r²SCAN ΔSCF run on amorphous Ga2O3, O atom (neighbours Ga at 1.84 Å (which has 4 O), Ga at 1.89 Å (4 O), Ga at 2.01 Å (6 O)), defect-free, quenched sample 3 (remark: not checked against measurements; a learned potential made the glass) finished: O 1s BE shift vs. mean O BE of the defect-free film = -0.55 eV
harmonic transition-state theory on RPBE//rev-vdW-DF2 run on HCO(ads) → CH(ads) + O(ads) on Al-terminated Al3Ti(110) finished: log10 kf(200 °C) in s⁻¹ = 11.6, log10 kf(300 °C) in s⁻¹ = 11.8, log10 kf(400 °C) in s⁻¹ = 12.0, log10 kb (s⁻¹ per site, unit coverages) at 300 °C = -3.9
r²SCAN+rVV10 on rescaled rev-vdW-DF2 geometries run on inward diffusion of F at the Si-terminated C54-TiSi2(111) surface, axes a < b < c, the most weakly bound atom of an adsorbed layer of 10.3 F atoms/nm² (7 per cell), with the others left on the surface, from its most stable site up to 2.15 Å deep to that 2.15 to 4.3 Å deep (remark: not checked against measurements; the clean surface is partly reconstructed; the layer reconstructs the surface, and other reconstructions may be lower; the saddle leads to a state with a displaced host atom) finished: effective barrier for the overall process, ZPE not included = 0.40 eV
ωB97M-V//ωB97X-D3(BJ) run on gas-phase dissociative electron attachment e⁻ + ZnMeBr → ZnBr⁻ + CH3 (remark: not checked against measurements) finished: thermochemical threshold at 0 K = 0.93 eV
r²SCAN-D4//ωB97X-D3(BJ) run on gaseous NiCp(OH), name: (cyclopentadienyl)(hydroxo)nickel (remark: not checked against measurements; the double hybrid and the other functionals disagree) finished: electron affinity (vertical) = 0.60 eV, electron affinity E(optimized neutral) − E(optimized anion) = 0.91 eV, vertical electron detachment energy of the anion = 1.53 eV
CCSD(T)//ωB97X-D3(BJ) run on electron-induced cleavage of a free Si(GeH3)F3 molecule into neutral SiF3, the GeH3⁺ fragment ion and 2 outgoing electrons (remark: not checked against measurements) finished: thermochemical threshold at 0 K = 11.40 eV
transition-state theory on rev-vdW-DF2//r²SCAN+rVV10 run on bare Cu(111), reaction HfCp(NMe2)3 → Hf(C5H5)(NMe2)2* + NMe2* (HfCp(NMe2)3 = (cyclopentadienyl)tris(dimethylamido)hafnium) at a full inhibitor layer of CF3COOH (bound by CF3COOH → C2O2F3* + ½ H2; 6.1 per nm²), less one molecule per cell,, 1.48 nm² cell, gas at 10 Pa (remark: not checked against measurements; a surface atom is drawn up, over an unknown barrier; from a constrained structure, not a true saddle; the adsorbed precursor is ionized, so this holds only at about one per cell; the inhibitors move aside, over an unknown barrier; the product can fall back, so it assumes a further step that takes 1 s; with estimated vibrations) finished: log10 of the site-normalised net rate (s⁻¹) at 150 °C, parallel reactions not considered = -17.2, log10 of the site-normalised net rate (s⁻¹) at 250 °C, parallel reactions not considered = -17.2, log10 of the site-normalised net rate (s⁻¹) at 350 °C, parallel reactions not considered = -17.2
r²SCAN-D4//ωB97X-D3(BJ) run on gas-phase ion-pair formation e⁻ + RuMeF → RuF⁺ + CH3⁻ + e⁻ (remark: not checked against measurements) finished: thermochemical threshold at 0 K = 10.84 eV
rev-vdW-DF2 run on Si-terminated MnP-type RhSi(011) with Ni substituted for one Rh atom 0.8 Å below the surface, unit cell with b < a < c finished: Ni height above the topmost atoms of the clean surface = -0.82 angstrom, off-center displacement of Ni = 0.05 angstrom, Ni–Si nearest-neighbour distance = 2.35 angstrom, Ni–Rh nearest-neighbour distance = 2.74 angstrom, Ni Bader charge = -0.24 e, maximum host-atom displacement = 0.09 angstrom
r²SCAN+rVV10 run on a 6-atom Ir cluster on Rh(111), unreacted with the surface (remark: this method missed its lab check; a larger cell may hold a lower, longer shape; the program warned about an electronic state; the slab's magnetism may be an artefact) finished: energy of the heaped or upright form less the flat-lying form = 1.00 eV
r2SCAN run on amorphous In-Ga-Zn oxide (In:Ga:Zn = 1:1:2), Zn atom (neighbours O at 1.90, 1.96 and 2.00 Å; nearest metal Zn at 2.56 Å; 1.77 Å from the defect) with the most spin in its sphere at an O vacancy (charge +1; the missing O was bonded to 1 In, 1 Ga and 2 Zn; nearest metals Zn at 1.8 Å, Zn at 2.1 Å, In at 2.1 Å, Ga at 2.4 Å and Zn at 3.5 Å) (remark: not checked against measurements; a learned potential made the glass; it may ionize in a larger cell; the isotropic part lacks core polarization; this form is never the stable one in HSE06) finished: ⁶⁷Zn isotropic hf coupling = 197 MHz, principal ⁶⁷Zn hyperfine coupling constant of smallest magnitude = 186 MHz, ⁶⁷Zn hyperfine principal value (intermediate in magnitude) = 191 MHz, ⁶⁷Zn hyperfine principal value (largest in magnitude) = 216 MHz
PBEsol ΔSCF on r²SCAN+rVV10 geometries run on Ir(111) slab with a p(2×2) array of O adatoms in threefold fcc positions (¼ monolayer), Si atom (bonded to 3 H and N; one of 3 alike) of intact adsorbed trisilylamine, adsorbed at a surface density of 0.98 × 10¹⁴ per cm² (remark: not checked against measurements; at best metastable, as a reacted form is lower) finished: shift in Si 2p3/2 binding energy from that of Si bonded to 3 H and N in SiH3(NSi2H6) vapor, after adding the surface's pre-adsorption work function = -0.88 eV
r²SCAN+rVV10 on rev-vdW-DF2 geometries run on adsorbate-free Ni(111) surface, ordered monolayer of the thiol C4H10S (R-SH → RS* + ½ H2, R = butyl), 2-molecule cell, 5.5 molecules/nm² (remark: this kind of calculation missed its lab check; such changes were mostly too negative) finished: ΔΦ = -1.62 eV
transition-state theory on r²SCAN+rVV10 run on 5-fold site of α-AlF3(01-12), ligand transfer F* + SiHCl(CH3)2 → Cl* + SiHF(CH3)2, which hands Cl to a top Al atom (originally bonded to 5 F), surface area of 1.92 nm² per cell (remark: this method missed its lab check on barriers; the products lie above the transition state) finished: log10 of the pseudo-first-order rate constant in s⁻¹ per free site, from the gas at 1 Torr and 250 °C = 4.2, log10 of the pseudo-first-order rate constant in s⁻¹ per free site, from the gas at 1 Torr and 350 °C = 3.5, log10 k (k in s⁻¹) at 150 °C, starting from the adsorbed state = 5.1, log10 k (k in s⁻¹) at 250 °C, starting from the adsorbed state = 6.4, log10 k (k in s⁻¹) at 350 °C, starting from the adsorbed state = 7.3
PBE0-D4//rev-vdW-DF2 run on solid Ga(C13H20N2O2)Cl (C13H20N2O2 has SMILES CC([O-])=CC(C)=NCCCN=C(C)C=C(C)[O-]), P-1 phase, molecular solid, 2 formula units in each primitive cell (remark: the same calculation in rev-vdW-DF2 missed its lab check on differences between like compounds) finished: sublimation energy excluding zero-point and thermal contributions = 144.8 kJ mol⁻¹, ΔH_subl at 298 K (est., static energy less 2RT) = 139.8 kJ mol⁻¹, D4 vdW part of the vibrationless sublimation energy = 132.8 kJ mol⁻¹
transition-state theory on r²SCAN+rVV10 run on clean (100)-oriented TiN surface, reaction Mo(NtBu)2(NMe2)2 → Mo(NtBu)2(NMe2)* + NMe2* (Mo(NtBu)2(NMe2)2 = bis(tert-butylimido)bis(dimethylamido)molybdenum) at a full inhibitor layer of acetic acid (bound by AcOH → C2H3O2* + ½ H2; 5.6 per nm²), less one molecule per cell,, at a gas pressure of 10 Pa, in a 1.78 nm² simulation cell (remark: not checked against measurements; a structure isn't fully relaxed; from a constrained structure, not a true saddle; with estimated vibrations) finished: Arrhenius Ea of the reaction from the adsorbed state at 250 °C = 2.07 eV, log10(A / s⁻¹) for the reaction from the adsorbed state at 250 °C = 8.6, log10 of the rate constant from the adsorbed state in s⁻¹ at 250 °C = -11.3, log10 of the rate constant of the reverse reaction in s⁻¹ at 250 °C = 2.1, log10(r_fwd / s⁻¹) per site at 250 °C, reverse reaction neglected = -17.1
r²SCAN+rVV10 run on NiAl(110) (clean surface), N atom (bonded to 2 C and Zr; one of 2 alike) of intact adsorbed Zr(NMe2)4, adsorbed at a surface density of 1.08 × 10¹⁴ per cm² finished: N–C bond length = 1.45 angstrom, N–Zr bond length = 2.05 angstrom, Δz above the uppermost heavy atom of the adsorbate-free surface = 3.8 angstrom
r2SCAN run on amorphous mixed oxide of indium, gallium and zinc in the atomic proportions 3:1:2, O atom (bonded to 2 Ga and 1 Zn; to 1 In and 2 Ga without the defect; 1.88 Å from the defect) at interstitial H (charge -1; as a hydroxyl; nearest metals Zn at 2.2 Å, In at 2.5 Å, In at 2.7 Å, Ga at 3.3 Å and Ga at 3.3 Å) (remark: such values missed their lab check; a learned potential made the glass; the structure isn't a minimum in HSE06; it may ionize in a larger cell; metals trap two of the electrons, and in HSE06 such forms are almost never as stable as charge +1; includes a lasting rearrangement of the glass) finished: ¹⁷O NMR quadrupolar coupling parameter C_Q = 4.19 MHz, EFG asymmetry parameter η = 0.28
ωB97M-V/C-PCM//B3LYP-D4 run on the aqueous cleavage of the B-O bond of [B(OH)3-OSiH3]⁻ (a cluster model of borosilicate glass) by OH⁻, 3 further explicit waters, etchant at 1 mol/L, dissociative path (remark: this method missed its lab check; continuum solvation is poor at so high a charge) finished: complexation free energy at 25 °C (reactant complex minus separated reactants) = 29.4 kJ mol⁻¹, Gibbs energy of the first transition state relative to the separated reactants (B-O breaks, 25 °C) = 52.7 kJ/mol, free energy of the bond-cleaved intermediate (no replacement group bound) with respect to the isolated reactants at 25 °C = 18.2 kJ mol⁻¹, free energy of the second transition state (formation of the B–O bond) relative to the isolated reactants at 25 °C = 56.7 kJ mol⁻¹, ΔG of the product complex vs. separated reactants (25 °C) = 4.6 kJ mol⁻¹
PBEsol run on (0001)-oriented β-Si3N4 with 6.0 NH2 and 6.0 NH surface species per nm², band of the C-C stretch of CH bonded to two C and Hf (the higher in wavenumber of 2 such; 2 modes per cell) at the reacting site after the step N-H* + HfCp(NMe2)3 → N-Hf(C5H5)(NMe2)2* + HNMe2, in-plane cell area of 1.5 nm² (remark: such values missed their lab check in r2SCAN+rVV10; the product may have lower forms) finished: intensity-weighted mean harmonic frequency = 1377 cm^-1
transition-state theory with Eckart tunneling on r²SCAN-D4//ωB97X-D3(BJ) run on gas-phase reaction Hf(N(CH3)2)3Cp + Si(NH2)4 → Hf(NHSi(NH2)3)(N(CH3)2)3 + CpH, second reactant: a molecular model of an amino group; surface modeled: silicon nitride (remark: not checked against measurements; another of the model's groups binds in the highest saddle, which may lie too low) finished: log₁₀ of the rate coefficient in cm³ molecule⁻¹ s⁻¹ at 100 °C in the high-pressure limit = -23.9, log₁₀ of the rate coefficient in cm³ molecule⁻¹ s⁻¹ at 200 °C in the high-pressure limit = -22.4, log₁₀ of the rate coefficient in cm³ molecule⁻¹ s⁻¹ at 300 °C in the high-pressure limit = -21.3, log₁₀ of the rate coefficient in cm³ molecule⁻¹ s⁻¹ at 400 °C in the high-pressure limit = -20.6
r²SCAN+rVV10 with PBEsol's Born charges and ε∞ run on perovskite modification of CaHfO3, film orientation: (111), biaxial strain: +2%, SG: P21/c, axes: pseudocubic a ≤ b ≤ c, T: 0 K, single domain, constant strain (remark: not checked against measurements) finished: cross-plane relative permittivity εr from the D–E chord between ±1 MV/cm = 29.5, electric-field-induced polarisation normal to the film plane at 1 MV/cm = 2.52 μC/cm2, energy-storage density W at 1 MV/cm normal to the film = 1.27 J/cm³
ωB97X-D3(BJ) run on gaseous FeOBr⁺, quintet, cation of: bromooxoiron finished: Fe–O distance = 1.559 angstrom, Fe–Br distance = 2.161 angstrom, Br–Fe–O interatomic angle = 107 °
PBE0-D3(BJ) run on the gas-phase reaction CF3CHO → CF3CO + H (remark: not checked against measurements) finished: reaction enthalpy ΔrH at T = 298 K = 373.4 kJ mol⁻¹, reaction entropy at 298 K and 1 bar = 119 J/(mol K)
r2SCAN run on amorphous indium gallium oxide (3:1 In:Ga) with one O replaced by Cl, charge +1, as a chloride ion, with Cl bonded to In at 2.49 Å, In at 2.50 Å, In at 2.50 Å, In at 2.66 Å (remark: a learned potential made the glass) finished: highest local vibrational mode frequency of the defect (harmonic, frozen host) = 342 cm^-1, net charge on that Cl (Bader partitioning) = -0.63 e
r²SCAN with semicore states run on amorphous In-Zn oxide (In:Zn = 1:3), Zn atom (bonded to 4 O at 1.92 to 2.06 Å), defect-free, quenched sample 1 (remark: such values missed their lab check; a learned potential made the glass) finished: ⁶⁷Zn NQCC (C_Q) = 15.5 MHz
r²SCAN+rVV10 run on Gd-substituted polar orthorhombic Hf0.5Zr0.5O2 with Gd on 6.25% of cation sites and 1.56% of the O sites vacant to compensate it, ε = +3% (biaxial), (111) film, Hf15Zr15Gd2O63 SQS supercell, uniform P reversal along the tetragonal-mediated path (remark: not checked against measurements) finished: polarisation switching barrier = 18.3 meV per formula unit, E_reversed − E_initial (dopants fixed in place) = 10.8 meV per formula unit, ferroelectric polarization Ps along c, half of the total reversal 2P_s = 37.4 μC/cm2, OOP spontaneous polarization = 21.0 μC/cm2
transition-state theory on HSE06-D3(BJ)//r²SCAN+rVV10 run on amorphous Al2O3 with 7.2 OH per nm², reaction Ru(tmm)(CO)3 → Ru(tmm)(CO)2* + CO (Ru(tmm)(CO)3 = tricarbonyl(trimethylenemethane)ruthenium) at a full inhibitor layer of bis(dimethylamino)dimethylsilane (bound by SiMe2(NMe2)2 + H* → SiC4H12N* + C2H7N; 1.8 per nm²), less one molecule per cell,, 1.11 nm² cell, gas at 10 Pa (remark: not checked against measurements; an unconfirmed saddle; one patch of a glass that a learned potential made; the slab has a lower form; with estimated vibrations) finished: log10 of the site-normalised net rate (s⁻¹) at 150 °C, parallel reactions not considered = -10.9, log10 of the site-normalised net rate (s⁻¹) at 250 °C, parallel reactions not considered = -8.9, log10 of the site-normalised net rate (s⁻¹) at 350 °C, parallel reactions not considered = -7.5
harmonic transition-state theory on optB88-vdW//rev-vdW-DF2 run on NH2* + O* -> NH* + OH* on Co (0001) (remark: the same calculation in rev-vdW-DF2 missed its lab check on barriers) finished: log10 of the site-normalized forward rate constant in s⁻¹ at unit coverages, 200 °C = 4.8, log10 of the site-normalized forward rate constant in s⁻¹ at unit coverages, 300 °C = 6.2, log10 of the site-normalized forward rate constant in s⁻¹ at unit coverages, 400 °C = 7.2, log10 kb (s⁻¹ per site, unit coverages) at 300 °C = 4.9
r²SCAN molecular dynamics run on Si0.5Ge0.5(100)-(2×1), with one Cl on each dimer atom, one impact of a neutral 25 eV Ar atom, incident along the normal, aimed at a point 0.1 Å from the middle of the widest gap between the top atoms, on a line that passes 1.85 Å from Ge 1.2 Å below the top and 0.23 Å from Ge 2.5 Å below the top, slab at 0 K, depths below the host's highest atom, negative above it (remark: one trajectory, not a mean) finished: increase in potential energy at t = 237.8 fs = 12.27 eV, increase in potential energy at t = 279.8 fs = 10.58 eV, increase in potential energy at t = 363.8 fs = 10.37 eV
r²SCAN-D4//ωB97X-D3(BJ) run on gaseous MgF, name: magnesium monofluoride (remark: not checked against measurements) finished: vertical ionization energy = 7.94 eV, adiabatic IE = 7.89 eV, electron affinity (vertical) = 1.18 eV, electron affinity E(optimized neutral) − E(optimized anion) = 1.22 eV, vertical electron detachment energy of the anion = 1.26 eV
DD-r²SCAN run on wurtzite gallium nitride, fluorine–fluorine defect pair (FN–FN), most favourable atomic arrangement for each defect charge (remark: not checked against measurements) finished: algebraically smallest eigenvalue of Pij, the elastic dipole tensor, in the +2 charge state with EF at the valence-band edge (positive if the crystal expands) = 6.0 eV, middle principal elastic dipole moment at charge +2, Fermi level at VBM (sign convention: positive expands the crystal) = 12.1 eV, largest eigenvalue of the defect force-dipole tensor at charge +2, with the Fermi level at the valence band edge (positive when the defect expands the lattice) = 23.9 eV